Simulation summary

Calculations on an O atom (bonded to 1 In, 1 Ga and 1 Zn; 3.92 Å from the defect) at an O vacancy holding one H (charge +1; as H on metal; the missing O was bonded to 1 Ga and 2 Zn; nearest metals Ga at 1.6 Å, Zn at 2.0 Å, Zn at 2.1 Å, Zn at 3.4 Å and Ga at 3.6 Å) in amorphous InGaZnO4 of low density (5.24 g/cm³) with r2SCAN (remark: such values missed their lab check; a learned potential made the glass) yield an oxygen-17 quadrupolar coupling C_Q of 2.81 MHz and a η (EFG) of 0.58.
With r2SCAN, we obtain for diffusion of the interstitial O along the Σ5 (310)[001] symmetric tilt grain boundary in L12 Al3Sc (remark: not checked against measurements) a migration barrier along [001] of 0.67 eV, a migration barrier along [1-30] of 1.20 eV, a lowest activation energy for migration along the boundary minus that in the bulk of 0.08 eV and a migration barrier in the easiest direction minus the bulk's, plus the segregation energy of -0.86 eV.